DFT-r2SCAN gives HfW3N2 (P4mm) a bulk modulus B_0 of 318 GPa.